## Rb2Te5 [C2/m, No. 12]
DFT-PBEsol results
ΔEf: -0.52 eV atom⁻¹

## Sc4AlN3 [P63/mmc, No. 194]
hybrid DFT (HSE06) results
ΔEf: -1.68 eV atom⁻¹

## BaLaNO [Pmc21]
DFT (r2SCAN) results
remark: doubtful: it relaxed to a cell whose proportions differ from the given one's by over 8%
ΔEf: -2.06 eV atom⁻¹

## V9Te8 [P1, No. 1]
MACE-MPA-0 (machine-learned potential) results
ΔEf: -0.31 eV atom⁻¹

## Zr2O [P42/mnm, No. 136]
hybrid DFT (HSE06) results
remark: doubtful: it includes the strain energy of another functional's geometry
ΔEf: -1.85 eV atom⁻¹

## Tl2PdHgCl6 [C2/m, No. 12]
DFT-PBEsol results
ΔEf: -0.76 eV atom⁻¹

## RbTlCdSe2 [C2/m]
PBEsol+D3(BJ) results
remark: doubtful: it includes the strain energy of another functional's geometry
ΔEf: -0.71 eV atom⁻¹

## SrRh2SiAs [I4mm, No. 107]
r2SCAN+D3(BJ) results
ΔEf: -0.97 eV atom⁻¹

## YNi2Ga [P63/mmc, No. 194]
GAM results
remark: doubtful: it includes the strain energy of another functional's geometry
ΔEf: -0.41 eV atom⁻¹

## Nb3VS12 [P1, No. 1]
r2SCAN+D3(BJ) results
remark: doubtful: it includes the strain energy of another functional's geometry
ΔEf: -0.99 eV atom⁻¹

## CsLi2BiBr6 [R-3, No. 148]
hybrid DFT (HSE06) results
ΔEf: -1.45 eV atom⁻¹

## Ge2Sb4STe7 [Pm, No. 6]
DFT (r2SCAN) results
remark: doubtful: it includes the strain energy of another functional's geometry
ΔEf: -0.09 eV atom⁻¹

## Y2IrSi [Amm2]
DFT (r2SCAN) results
ΔEf: -0.95 eV atom⁻¹

## MgTi3O6 [R-3, No. 148]
hybrid DFT (HSE06) results
ΔEf: -3.01 eV atom⁻¹

## MgCu2In [P63/mmc, No. 194]
DFT (LDA) results
remark: doubtful: it includes the strain energy of another functional's geometry
ΔEf: -0.09 eV atom⁻¹

## GeBiTe3 [C2/m]
DFT-PBEsol results
ΔEf: -0.10 eV atom⁻¹